DFT results

Crystal; Case; Functional; Remark; N(E_F) in cation plane 1 [per eV per cation]; N(E_F) in cation plane 2 [per eV per cation]; N(E_F) in cation plane 3 [per eV per cation]; N(E_F) in cation plane 4 [per eV per cation]; N(E_F) in cation plane 5 [per eV per cation]; N(E_F) in cation plane 6 [per eV per cation]
a shorted capacitor of wurtzite Al0.67Sc0.33N (0001) between Ti-ended TiN(111) electrodes; 8 cation planes thick, ordered alloy with zigzag chains of the rarer cation, rock-salt TiN strained to fit the film, abrupt single-domain model, polarized from bottom to top, with one added N atom in the top electrode, one per 55 Å², neutral cell, planes counted from the interface that the polarization points away from; r2SCAN+rVV10; "not checked against measurements; the electrode is strained by up to 5.6%"; 0.076; 0.0088; 0.0010; 0.00013; 0.00022; 0.0010
a shorted capacitor of tetragonal (P4mm) BaTiO3 (001) between Ru(0001) electrodes; 11 cation planes thick, ending in BaO, hcp Ru strained to fit the film, single domain, planes counted from the interface that the polarization points away from; r2SCAN+rVV10; "not checked against measurements; an interface reacted"; 0.027; 0.0078; 0.00017; 0.00033; 4.1e-06; 5.1e-05